{"compound": "CaLa6Se8", "space_group": "Fm-3m", "method": "r2SCAN+rVV10", "reflection dip wavelength λ_dip [nm]": 680, "R_min at the reflectivity dip [%]": 9}
{"compound": "Tl4ScCl7", "space_group": "C2/m", "method": "DFT-HSE06", "calculated band-gap energy [eV]": 3.64}
{"compound": "C9H3Co2FO6", "space_group": "C2/c", "method": "r2SCAN+rVV10", "shear elastic modulus [GPa]": 18.7, "Young's modulus E [GPa]": 49.9, "ν": 0.34, "ρ_calc [g/cc]": 2.54, "inverse volume compressibility [GPa]": 34.6, "universal anisotropic index": 28}
{"compound": "Cu5PdS4", "space_group": "Pmmn", "method": "DFT-r2SCAN", "mean atomic volume [Å³ per atom]": 15.8}